DFT results

* TiTaWRu (P4mm, #99): r²SCAN lattice constant a 3.148 Å, lattice constant c 6.348 Å, density 13.56 g/cm³, mean distance to the nearest neighbour 2.723 Å, shortest distance between two atoms 2.719 Å
* Nb2Pd9Sb (P4/mmm, #123), Mn_{Nb} center, 1 of 4 replaced: r²SCAN lattice constant a 3.961 Å, lattice constant c 11.92 Å, mean distance from the doped site to its 12 nearest neighbours 2.784 Å, change in volume per atom -0.868 %
* Mg4NiCu2 (R-3m): r²SCAN lattice constant a 4.357 Å, lattice constant c 21.17 Å
* W2C (P-31m), Se substituting for C (site 1 of 2), 1 in 9: r²SCAN lattice constant a 5.357 Å, lattice constant c 4.790 Å, mean distance from the doped site to its 6 nearest neighbours 2.428 Å, change in volume per atom 5.673 %